First-principles data

TiTaN (Cmmm) was studied in TPSS, where its electronic density of states near the Fermi level (within about 0.2 eV) equals 0.546 states/eV per atom.
Within PET-OMat-S (machine-learned potential), ordered In₀.₃₇₅Al₀.₆₂₅As (Cm) is found to have a formation energy per atom of -0.37 eV per atom.
Within DFT (PBEsol), VMoN₂ (P3m1) (-1.5% biaxial strain in the (0001) plane) is found to have a lattice constant a of 2.740 Å, a lattice parameter c of 10.99 Å, a density of 8.128 g/cc, an average distance from each atom to its closest neighbor of 2.075 Å, a d_min(V–first shell) of 2.040 Å and a longest V–neighbour distance in the first coordination sphere of 2.070 Å.
Within DFT (PBE), RbLaOSe (Pmm2) is found to have a calculated E_g (direct) of 1.129 eV.
NaLaZr₂O₆ (I-42m) was studied in DFT (PBE), where its lattice constant a equals 5.735 Å, its lattice parameter c equals 8.389 Å, its density equals 5.301 g/cc, its average distance from each atom to its closest neighbor equals 2.195 Å, its d_min(Na–first shell) equals 2.689 Å and its longest Na–neighbour distance in the first coordination sphere equals 2.867 Å.
Within DFT (PBE), HfTiSi₂O₈ (Immm) is found to have a mean atomic volume of 9.9 Å³ per atom.
Within DFT (PBE), Nb₂MoN₃ (P-6m2) (at 4 GPa) is found to have an electronic density of states near the Fermi level (within about 0.2 eV) of 0.364 states/eV per atom.
CoVS₄ (Cmmm) was studied in MACE-MPA-0 (machine-learned potential) (remark: without LO-TO splitting), where its highest optical phonon frequency at Γ equals 360 cm-1.
Within DFT (PBE), hcp magnesium (P6₃/mmc) (-2.4% biaxial strain in the (11-20) plane) is found to have a lowest optical-branch frequency at the BZ center (negative for an imaginary mode) of 114.0 cm-1.
PbAu₂O₄ (I4₁/a) was studied in MACE-MPA-0 (machine-learned potential) (remark: without LO-TO splitting), where its highest optical phonon frequency at Γ equals 567 cm-1.
Within DFT (PBE), lithium zinc antimonide (P4/nmm) is found to have a mean atomic volume of 21.1 Å³ per atom.
Within DFT (PBEsol), lithium indium telluride (R3m) (-1% biaxial strain in the (0001) plane) is found to have a lattice strain Δd/d_0 of the (0001) planes of 0.881 %.